Simulation summary

Calculations on a missing Si atom in 4H-silicon carbide [P63mc] (4H structure, spin-1 center with net charge -2, k site of the Si sublattice, roughly Cs symmetry) with r2SCAN on HSE06 geometries (remark: such values missed their lab check; not fully relaxed; not corrected for spin contamination) yield a spin-spin dipolar zero-field splitting parameter D of 1947 MHz and a magnitude of the transverse zero-field splitting from dipolar spin-spin coupling alone of 164 MHz.